Task: estimate the HSE06 result for a near-interface H interstitial at Al2O3 on Al0.25Ga0.75N(0001) (depth 2.4 Å in amorphous Al2O3 from interface 1 (Ga-polar (0001) Al0.25Ga0.75N/a-Al2O3), q = +1: bonded to 1 O, q = -1: bonded to 3 Al) (remark: one site in one model; shallow levels aren't counted; its depth differs with its charge).
Answer: stable charge with the Fermi level at the VBM of Al0.25Ga0.75N 1 e and stable charge with the Fermi level at the CBM of Al0.25Ga0.75N -1 e

Task: estimate the TASK result for the H interstitial at Si3N4/polar Al0.25Ga0.75N interfaces (1.2 Å into the Al0.25Ga0.75N from interface 1, the metal face, (0001), of Al0.25Ga0.75N against Si3N4, bonded to 1 N at charge +1, bonded to 2 Al + 1 Ga at charge -1) (remark: one site in one model; shallow levels aren't counted; its depth differs with its charge).
Answer: stable charge with the Fermi level at the VBM of Al0.25Ga0.75N 1 e and stable charge with the Fermi level at the CBM of Al0.25Ga0.75N -1 e